DFT results

* ZrSSe (Pm), Ta_Zr center (next to 4 S and 2 Se), 1 out of 8: r2SCAN+D3(BJ) cell length a 6.391 Å, b 3.693 Å, cell length c 12.05 Å, doped-site bond distance d_avg, averaged over the 6 nearest neighbours 2.533 Å, change in average atomic volume -2.047 %
* Pt2Sn2TiSe10 (C2/m), ultrathin sheet, 1L: r2SCAN+D3(BJ) cleavage energy Ecl 0.35 J/m2